DFT results

rev-vdW-DF2 predicts that gaseous Sn(C6H11S)4 (C6H11S has SMILES [S-]C1CCCCC1) (from the crystal with space group P42/n, 2 formula units per primitive cell) has a dipole moment of 0.01 D, a lowest harmonic wavenumber of 5 cm-1 and a mean Sn-S bond length of 2.426 Å.
ωB97X-D3(BJ) predicts that gaseous Hf(OSiH2OSiH2OSiH2OSiH2Cl)Cl3 has a dipole moment of 3.76 D.
scalar-relativistic r2SCAN predicts that a free pair of neutral potassium and gold atoms (μ < 0 if Au is δ−, lowest-energy electronic solution found) has a dipole moment (2.2 Å apart) of -7.03 D and a dipole moment (2.4 Å apart) of -7.64 D.
PBE0-D3(BJ) gives gaseous Cu(NEtMe) a dipole moment of 2.21 D, a HOMO energy of -5.17 eV, a computed HOMO-LUMO gap of 3.01 eV, a zero-point energy of 286.0 kJ/mol, a standard entropy at 298 K of 350 J/(mol K) and a harmonic wavenumber of the strongest infrared band of 2937 cm-1.
scalar-relativistic r2SCAN gives a free pair of neutral argon and titanium atoms (μ < 0 if Ti is δ−, lowest-energy electronic solution found) a dipole moment (1.8 Å apart) of -1.85 D, a dipole moment (2 Å apart) of -2.25 D, a dipole moment (2.2 Å apart) of -2.28 D, a dipole moment (2.4 Å apart) of -2.09 D, a dipole moment (2.6 Å apart) of -1.78 D and a dipole moment (2.8 Å apart) of -1.43 D.
scalar-relativistic r2SCAN gives an isolated pair of neutral He and Xe atoms (lowest electronic state found, positive if the Xe end is positive) a dipole moment (0.8 Å apart) of 1.79 D, a dipole moment (0.9 Å apart) of 0.50 D, a dipole moment (1 Å apart) of -1.03 D, a dipole moment (1.1 Å apart) of -2.42 D, a dipole moment (1.2 Å apart) of -2.95 D and a dipole moment (1.3 Å apart) of -2.76 D.
ωB97M-V without VV10//ωB97X-D3(BJ) predicts that gaseous SnMe3(vinyl) (name: trimethyl(vinyl)tin) has a dipole moment of 0.22 D.
ωB97M-V without VV10//ωB97X-D3(BJ) predicts that gaseous CoCp(C2H4)2 (name: (cyclopentadienyl)bis(ethylene)cobalt) has a dipole moment of 0.49 D.